Computed values

Compound  System  Theory  Remark  Result
amorphous HfO2 surface bearing 6.7 OH groups per nm²  reaction [C4H10O3P]H* + HfI4 → [C4H10O3P]HfI3* + HI at a full inhibitor layer of butylphosphonic acid (bound by BuPO3H2 + OH* → PC4H10O3* + H2O; 3.3 per nm²), 1.19 nm² supercell, gas pressure 10 Pa  transition-state theory on optB88-vdW//r2SCAN+rVV10  not checked against measurements; from a constrained structure, not a true saddle; one patch of a glass that a learned potential made; the top may be a constrained point on the way into the layer; with estimated vibrations  log10 of the back-reaction rate constant in s⁻¹ at 250 °C 7.0
bare TiN(100)  reaction [C7H8N]* + Ru(tmm)(CO)3 → [C7H8N]Ru(tmm)(CO)2* + CO (Ru(tmm)(CO)3 = tricarbonyl(trimethylenemethane)ruthenium) at a full inhibitor layer of p-toluidine (bound by toluidine → C7H8N* + ½ H2; 5.6 per nm²), less one molecule per cell,, 1.78 nm² cell  rev-vdW-DF2//r2SCAN+rVV10  not checked against measurements; from a constrained structure, not a true saddle; its electronic state is in doubt  transition-state energy relative to the adsorbed state 9.34 eV